YbGa2Al2 (I4/mmm), (100) surface, 8.3 Å film
functional: DFT-r2SCAN
specific surface energy: 1.01 J/m²

Co3PdNi (Cmcm), (001) surface, 8.1 Å film
functional: DFT-r2SCAN
specific surface energy: 1.93 J/m²

Al2PSb (I-42d), (110) surface, 6.2 Å film
functional: HSE12
remark: doubtful: it includes the strain energy of another functional's geometry
specific surface energy: 0.83 J/m²

Pb₃SSeTe(100) (C2/m, #12), film 13.0 angstroms in thickness
functional: r2SCAN+rVV10
specific surface energy: 0.43 J/m²

SrAu₅Ga(100) (I-4m2, #119), film 3.6 angstroms in thickness
functional: DFT-PBEsol
specific surface energy: 1.04 J/m²

ordered HfAs₀.₅P₀.₅(10-10) (R-3m, #166), film 4.3 angstroms in thickness
functional: MACE-MPA-0 (machine-learned potential)
specific surface energy: 1.28 J/m²

Sc4InGeC2 (P-6m2), (11-20) surface, 4.9 Å film
functional: HSE12+SOC
remark: doubtful: it includes the strain energy of another functional's geometry
specific surface energy: 1.61 J/m²

Mn₃IrSi(001) (P2₁3, #198), film 12.5 angstroms in thickness
functional: PET-OMat-S (machine-learned potential)
specific surface energy: 2.04 J/m²

Zr4CoPd (P4/mcc), (101) surface, 6.2 Å film
functional: DFT (LDA)
remark: doubtful: it includes the strain energy of another functional's geometry
specific surface energy: 2.14 J/m²

Co₂Ag₂Cu(001) (C2/m, #12), film 11.0 angstroms in thickness
functional: EAM (force field)
specific surface energy: 1.25 J/m²

Sc₆C₂Bi₃(101) (I4/mmm, #139), film 13.0 angstroms in thickness
functional: DFT-r2SCAN
specific surface energy: 0.98 J/m²

YFeCrSi2 (I-4m2), (100) surface, 5.8 Å film
functional: DFT-r2SCAN
remark: doubtful
specific surface energy: 2.01 J/m²

Ga₂Al₅N₇(100) (C2/m, #12), film 9.1 angstroms in thickness
functional: PET-MAD-S 1.6+D3(BJ) (machine-learned potential)
remark: doubtful: the cells may differ in a second way, such as a distortion that only some of them made, so their differences needn't come from the stated change
specific surface energy: 2.07 J/m²

NaAcPo2 (R-3m), (11-20) surface, 12.0 Å film
functional: optPBE-vdW
remark: doubtful: it includes the strain energy of another functional's geometry
specific surface energy: 0.60 J/m²

vanadium(IV) oxide (VO₂) (P-1, #2), (100) surface, film 4.6 angstroms in thickness
functional: DFT-HSE06
remark: doubtful: it includes the strain energy of another functional's geometry
specific surface energy: 1.01 J/m²

Ca₂CdAs₂(110) (Cmc2₁, #36), film 12.4 angstroms in thickness
functional: DFT-PBEsol
specific surface energy: 1.00 J/m²

Au₄Ag₃(001) (Immm, #71), film 10.0 angstroms in thickness
functional: DFT (LDA)
remark: doubtful: it includes the strain energy of another functional's geometry
specific surface energy: 1.70 J/m²

Sr₂Pd(001) (Pnma, #62), film 9.6 angstroms in thickness
functional: r2SCAN+SOC
remark: doubtful: it includes the strain energy of another functional's geometry
specific surface energy: 0.38 J/m²

Ba₂Cu₄Zn₅(001) (C2/m, #12), film 18.7 angstroms in thickness
functional: PET-OMat-S (machine-learned potential)
specific surface energy: 0.61 J/m²

YRu2 (P63/mmc), (10-10) surface, 4.5 Å film
functional: DFT-HSE06
remark: doubtful: it includes the strain energy of another functional's geometry
specific surface energy: 1.89 J/m²

FeCo5Zn2 (I4/mmm), (100) surface, 9.8 Å film
functional: DFT-PBEsol
specific surface energy: 2.33 J/m²

geikielite (magnesium titanium trioxide) (R-3, #148), (10-11) surface, film 4.2 angstroms in thickness
functional: MACE-MPA-0 (machine-learned potential)
specific surface energy: 1.16 J/m²

Nb₃Au₂(110) (I4/mmm, #139), film 9.5 angstroms in thickness
functional: HISS
remark: doubtful: it includes the strain energy of another functional's geometry
specific surface energy: 1.97 J/m²

FeRh5Ga4 (P4/mmm), (110) surface, 6.3 Å film
functional: HSEsol
remark: doubtful: it includes the strain energy of another functional's geometry
specific surface energy: 1.86 J/m²

Sr₂HfS₄(100) (Pbam, #55), film 14.6 angstroms in thickness
functional: rev-vdW-DF2
remark: doubtful: it includes the strain energy of another functional's geometry
specific surface energy: 1.01 J/m²

V7Co (I4/mmm), (100) surface, 4.1 Å film
functional: DFT-HSE06
remark: doubtful: it includes the strain energy of another functional's geometry
specific surface energy: 2.85 J/m²

RuIrO₄(110) (I4₁md, #109), film 11.2 angstroms in thickness
functional: SevenNet-0 (machine-learned potential)
specific surface energy: 1.28 J/m²

MgTi₅(11-20) (P-6m2, #187), film 4.4 angstroms in thickness
functional: PET-OMat-S (machine-learned potential)
specific surface energy: 1.54 J/m²

LiAuP₂(010) (C2/m, #12), film 8.0 angstroms in thickness
functional: TM
remark: doubtful: it includes the strain energy of another functional's geometry
specific surface energy: 0.95 J/m²

Y₃Cu₂In₃(10-10) (P-62m, #189), film 12.9 angstroms in thickness
functional: PET-OMat-S (machine-learned potential)
specific surface energy: 1.15 J/m²

YAgSn(10-10) (P6₃mc, #186), film 12.1 angstroms in thickness
functional: DFT-r2SCAN
specific surface energy: 1.37 J/m²

Ga₈Sn(101) (I4/mmm, #139), film 8.0 angstroms in thickness
functional: DFT-PBEsol
remark: doubtful
specific surface energy: 0.55 J/m²